Simulation summary

## Cu2CdGeTe2Se2 [Fmm2], Sb on Ge's site
HSE06 results
(+/0) defect level above the top of the valence band: 0.45 eV
(+/0) defect level below the bottom of the conduction band: 0.16 eV

## ZrCrMn [Imma]
r²SCAN + spin-orbit coupling results
magnetocrystalline anisotropy coefficient: 0.61 MJ/m³
magnetic anisotropy ΔE: 0.095 meV per magnetic atom

## hexagonal MoN(10-10) deposited on tetragonal Cu2ZnGeSe4(001)
r²SCAN+rVV10 results
potential step due to the interface dipole: 0.35 eV

## PdTi3N [Imma]
r²SCAN results
elastic stiffness constant C55: 50.7 GPa

## Hg3Er [P63/mmc]
r²SCAN results
zz component of the Hg electric-field-gradient tensor in its principal axis system: 13.7 ×10²¹ V/m²
EFG asymmetry parameter η at the Hg site: 0.97
Hg NQCC (absolute value): 128 MHz
Hg NQR frequency ν_NQR (highest line): 73.3 MHz

## B3 AlSb(100) deposited on tetragonal InGaSb2(001) [zincblende (100)], lattice match 4
r²SCAN+rVV10 results
ideal work of adhesion: 1.85 J/m²

## cubic BAs, beryllium–carbon complex (Be_B–C_As)
HSE06 results
total magnetic moment in charge state -1: 1 Bohr magnetons
total magnetic moment in charge state -2: 0 Bohr magnetons

## amorphous LaAlO3, interstitial Cu, mean over sites
HSE06 results
remark: this method failed its lab check; a learned potential made the glass
(3+/+) defect level above the top of the valence band: 1.15 eV
(3+/+) defect level below the bottom of the conduction band: 4.12 eV

## TeF4 [P212121]
r²SCAN+rVV10 results
Te RMS displacement per axis at 0 K: 0.039 Å
F RMS displacement per axis at 0 K: 0.071 Å

## CuMg30SnO32 [P4/mmm]
r²SCAN results
average volume per atom: 9.5 Å^3/atom

## chalcopyrite SnZnN2, nitrogen self-interstitial, reservoirs: phases into which the host would decompose
r²SCAN with HSE06 band edges results
remark: further charges may be stable
defect formation energy at the valence band maximum (q = +3): 1.51 eV

## CoF3 [P3121]
r²SCAN+U results
minimum cobalt–fluorine bond distance d_min: 1.84 Å

## Ru2CaO6 [Pnma]
r²SCAN + spin-orbit coupling results
magnetocrystalline anisotropy coefficient: 1.06 MJ/m³
magnetic anisotropy ΔE: 0.34 meV per magnetic atom

## Mg3Au2 [P-3m1], 197Au Mössbauer spectrum
r²SCAN results
ΔEQ(Au): -0.70 mm/s
zz component of the Au electric-field-gradient tensor in its principal axis system: -6.61 ×10²¹ V/m²
EFG asymmetry parameter η at the Au site: 0.00

## Ti2Fe2Co2InAl [P-4m2]
r²SCAN + spin-orbit coupling results
magnetocrystalline anisotropy coefficient: 0.18 MJ/m³
magnetic anisotropy ΔE: 0.030 meV per magnetic atom

## IrAsP [P21/c]
r²SCAN results
zz component of the Ir electric-field-gradient tensor in its principal axis system: 18.2 ×10²¹ V/m²
EFG asymmetry parameter η at the Ir site: 0.71
Ir NQCC (absolute value): 359 MHz
Ir NQR frequency ν_NQR (highest line): 194 MHz

## TiBaO3 [C2221], chlorine substituting for oxygen, Wyckoff site 4b, x = 0, y = 0.52, z = 0.25, growth conditions minimizing the defect formation energy
r²SCAN with HSE06 band edges results
remark: further charges may be stable
defect formation energy at the valence band maximum (q = +1): -1.76 eV

## CoNi5Pt6 [Immm]
r²SCAN + spin-orbit coupling results
magnetocrystalline anisotropy coefficient: 0.31 MJ/m³
magnetic anisotropy ΔE: 0.050 meV per magnetic atom
magnetocrystalline anisotropy field μ₀H_A: 1.1 T
dimensionless magnetic hardness (κ): 0.93
BH_max limit: 89 kJ/m³

## Ni2IrPt2 [R-3m]
r²SCAN results
zz component of the Ir electric-field-gradient tensor in its principal axis system: 4.36 ×10²¹ V/m²
EFG asymmetry parameter η at the Ir site: 0.00

## LaGeBO5 [P31], germanium antisite on the boron site
r²SCAN with HSE06 band edges results
remark: further charges may be stable
zero-phonon energy for hole capture at a centre of charge -1: 3.44 eV

## Sn3Ba2O8 [C2/m], barium self-interstitial, at the chemical potential limit most favorable to the defect
r²SCAN with HSE06 band edges results
remark: further charges may be stable
defect formation energy at the valence band maximum (q = +2): -1.85 eV

## Y2BaSi2O7F2 [P-1], gadolinium substituting for yttrium, Wyckoff 2i, x = 0.32, y = 0.19, z = 0.96, growth conditions giving the defect its lowest formation energy
r²SCAN with HSE06 band edges results
defect formation energy at the valence band maximum (q = 0): -0.04 eV

## WSc2O6 [P42/mnm], scandium vacancy
r²SCAN with HSE06 band edges results
(+/0) defect level above the top of the valence band: 0.90 eV
(+/0) defect level below the bottom of the conduction band: 3.03 eV

## Zn2Rh4MnHf [P4/mmm]
r²SCAN + spin-orbit coupling results
orbital magnetic moment of manganese with spins along the b axis: 0.025 Bohr magnetons
μ_orb of Mn (spins ∥ a): 0.026 Bohr magnetons

## PdIrCaSi2 [I-4m2]
r²SCAN results
Ir NQCC (absolute value): 200 MHz
Ir NQR frequency ν_NQR (highest line): 99.9 MHz

## SnSe0.9Te0.1 [Pnma], statistically disordered mixed crystal
HSE06 results
energy gap to the conduction band edge at the Γ point: 1.19 eV

## Rb2Pu3S6 [C2/m]
HSE06 results
calculated E_gap: 0.87 eV

## TiB2 on InGaAs2(110)
r²SCAN with HSE06 band edges results
remark: this method failed a lab check: a barrier's change between two contacts on one III–V crystal; this method failed a lab check: a barrier's change between two nitrides or other such compounds on Si or Ge
Ec − EF at the interface: -0.28 eV

## Pnnm CrB4(100) on Pna21 BiInO3(100)
r²SCAN+rVV10 with HSE06 band edges results
remark: this method failed a lab check: a barrier's change between two metals on one substrate
Ec − EF at the interface: 0.76 eV

## rhombohedral Bi2Te3(0001)/hexagonal WSe2(0001) stack
r²SCAN+rVV10 with HSE06 band edges results
VBO (film relative to the substrate): -0.17 eV
CBO (film relative to the substrate): -1.48 eV

## AlMnIr2 [P4/mmm], Mössbauer hyperfine parameters of 193Ir
r²SCAN results
ΔEQ(Ir): 0.47 mm/s
zz component of the Ir electric-field-gradient tensor in its principal axis system: 3.05 ×10²¹ V/m²
EFG asymmetry parameter η at the Ir site: 0.04

## Lu2CaO4 [Pnma], neutral lutetium vacancy, Wyckoff position 4c at (0.08, 0.25, 0.39), Lu-rich limit
r²SCAN results
formation energy without structural relaxation: 14.57 eV